Formula & Space group & System & Method & Remark & Result \\
\hline
Pt2Mo-type VNi$_{2}$ & - & under biaxial strain of -2.4% in the (001) plane & MEAM (force field) & doubtful: it relaxed to a cell whose proportions differ from the given one's by over 8%; without LO-TO splitting & maximum zone-center phonon frequency (no LO-TO splitting) 371 1/cm \\
Mo$_{2}$InGaO$_{8}$ & Imm2 & - & DFT-PBEsol & - & net magnetization 0.15 Bohr magnetons per atom \\